{"formula": "platinum (Pt)", "sg": "Fm-3m", "case": "vacancy-trapped argon, Ar coordinated by 12 Pt, vacancy formation energy included, referenced to Ar gas", "xc": "RPBE on rescaled r2SCAN geometries", "remark": "not checked against measurements; run without spin, though r2SCAN would give the crystal moments", "solution energy without ZPE correction [eV]": 5.96, "ΔE_sol (with r2SCAN ZPE correction) [eV]": 6.00}